| crystal | space group | system | method | remark | result | measured |
|---|---|---|---|---|---|---|
| TiGeSi (010) | C2/c | 16.7 Å film | PBE | doubtful: it includes the strain energy of another functional's geometry | surface energy γ 1.41 J/m² | - |
| C15 HfZn2 | Fd-3m | In substituting for Zn, 1 in 16 | PBEsol | - | DOS within ~0.4 eV of E_F 0.868 states/eV per atom | - |
| Ti2Ni2GeSi (100) | Pmn2_1 | 5.5 Å film | PBE | - | DOS within ~0.2 eV of E_F 1.179 states/eV per atom | - |
| B2 CoFe | Pm-3m | (110) surface, 11.9 Å film | LDA | - | DOS within ~0.2 eV of E_F 0.739 states/eV per atom; spin polarisation near the Fermi level -55.23 %; largest atomic spin magnetic moment 2.828 Bohr magnetons | - |
| zinc-blende SnC (110) | - | 7.1 Å film, hydrogen-capped | HSE06@PBE | - | calculated E_g^dir 2.979 eV | - |
| Zintl phase NaIn (001) | - | 7.4 Å film | PET-OMAD-S (machine-learned potential) | - | surface energy γ 0.48 J/m² | - |
| Al2O3 | R3m | (11-20) surface, 7.6 Å film | PBE | - | calculated E_g^dir 3.271 eV | bulk Al2O3 (corundum, R-3c): band gap 9.1 eV (300 K, normal-incidence specular reflectance) |
| alpha-Bi2Se3 | - | two-dimensional crystal, 2 layers | PBE | - | E_vac − E_VBM 5.58 eV | - |